Computed values

Calculations on monoclinic Zn₃Se₂Te (#9) with DFT (LDA) yield an electron band mass of 0.07 m₀.
With revTPSS, we obtain for cubic ordered Mg₂Si₀.₅Ge₀.₅O₄ (#216) an electron band mass of 0.34 m₀.
Calculations on monoclinic SrGeSe₃ (#12) with DFT (PBEsol) yield an electron band mass of 0.18 m₀.
With DFT (r2SCAN), we obtain for monoclinic AuKCl₂ (#12) an electron band mass of 0.69 m₀.
Calculations on Cs2Mg2Zn6As3P3 (C2) with hybrid DFT (HSE06) yield an electron band mass of 0.24 m₀.
Calculations on monoclinic ZnBeTeS (#8) with mTASK yield an electron band mass of 0.38 m₀.
With mTASK, we obtain for Cd2Zn4S2Te3Se (Cm) an electron band mass of 0.19 m₀.
Calculations on trigonal SrZnO₂ (strontium zinc oxide) (#152) with HISS yield an electron band mass of 0.40 m₀.
Calculations on monoclinic Pt₃HfS₈ (#12) with HISS (remark: doubtful: differences from other cells or methods may come from unequal k-meshes, smearings or other settings) yield an electron band mass of 0.45 m₀.
Calculations on monoclinic CsTaCl₆ (cesium hexachlorotantalate(V)) (#12) with DFT (PBEsol) yield an electron band mass of 1.51 m₀.
Calculations on cubic Lu₄C₃ (#220) with AM05 yield an electron band mass of 0.13 m₀.
With DFT (LDA), we obtain for Bi2SeO6 (Ccce) an electron band mass of 0.44 m₀.